formula & space group & functional & E$_{form}$ [eV atom⁻¹] \\
\hline
CaTeF$_6$ & R3m & r²SCAN0 & -2.92 \\
cubic PtBi$_2$ & - & r²SCAN+rVV10 & -0.27 \\
SrAl2Si3S10 & P4/mcc & r²SCAN & -1.14 \\
Nd$_3$AsSe$_3$ & P2$_1$3 & r²SCAN+rVV10 & -2.10 \\